According to DD-PBE0 on HSE06 geometries, substitutional technetium on the zirconium site (TcZr) in monoclinic zirconium(IV) oxide (charge -3, spin 1, about C1 symmetry, nucleus: Zr with 7 O at 2.13 to 2.30 Å and 1 Tc at 2.71 Å, 2.71 Å from the atom with the most spin) (remark: hardly checked against measurements for such a metal; this charge is never the stable one; the ground state is unsure; the isotropic part is numerically unsure by about 3 MHz; the isotropic part lacks core polarization) has an isotropic ⁹¹Zr hyperfine coupling a of -2.77 MHz. According to r2SCAN on HSE06 geometries, substitutional tungsten on the hafnium site (WHf) in hafnium zirconate (HfZrO4) [Pc] (polar orthorhombic phase, Hf and Zr in alternate (001) planes, charge -2, spin 1, about C1 symmetry, nucleus: Zr with 7 O at 2.04 to 2.27 Å, 3.42 Å from the atom with the most spin) (remark: hardly checked against measurements for such a metal; this charge is never the stable one; the isotropic part is numerically unsure by about 3 MHz; the isotropic part lacks core polarization; in a test radical the isotropic part was over 25% off the all-electron value) has an isotropic ⁹¹Zr hyperfine coupling a of -7.14 MHz.